hybrid DFT (HSE06) predicts that the N_O defect in m-HfO₂ (on the O site with 3 Hf neighbours at a mean 2.08 Å, net spin 0 μB at charge +3 and 1 μB at charge +2, in a metastable form at charge +2) (remark: one charge is never the lowest (negative U); a lower electronic state was found; such energies were too low in their lab check) has a vertical emission energy if radiative (electron capture at charge +3) of 0.33 eV.